DFT results

Formula	Symmetry	System	Method	Remark	Result
monoclinic HfO2	No. 14	sodium on the hafnium site, charge -2, spin 1/2, about C1 symmetry, nucleus: O with 2 Hf at 2.04 to 2.10 Å, 1 O at 2.15 Å and 1 Na at 2.36 Å, with the most spin	r2SCAN on HSE06 geometries	this charge is never the stable one; in a test radical the isotropic part was over 25% off the all-electron value	¹⁷O hyperfine coupling (A_xx + A_yy + A_zz)/3 -78.5 MHz; ¹⁷O dipolar hyperfine coupling T (A∥ = a_iso + 2T) -104 MHz
α-quartz SiO2	No. 154	beryllium on the silicon site, charge -1, spin 1/2, about C1 symmetry, nucleus: O with 1 Si at 1.61 Å and 1 Be at 1.65 Å, with the most spin	PBEsol on HSE06 geometries	-	¹⁷O hyperfine coupling (A_xx + A_yy + A_zz)/3 -21.3 MHz; ¹⁷O dipolar hyperfine coupling T (A∥ = a_iso + 2T) -66.7 MHz; atomic spin population (Voronoi partitioning) 0.435 electrons
theta-Al2O3	No. 12	vacancy on the aluminum sublattice, charge +2, spin 3/2, on the Al site with 4 O at a mean 1.77 Å, about C1 symmetry, nucleus: O with 1 O at 1.32 Å and 1 Al at 2.16 Å, 6.36 Å from the atom with the most spin	DD-PBE0 on HSE06 geometries	a lower, rearranged state exists; the state is in doubt; the ground state is unsure	¹⁷O hyperfine coupling (A_xx + A_yy + A_zz)/3 -22.2 MHz; ¹⁷O dipolar hyperfine coupling T (A∥ = a_iso + 2T) -37.5 MHz; electric quadrupole interaction constant eQV_zz/h of O-17 17.6 MHz; atomic spin population (Voronoi partitioning) 0.657 electrons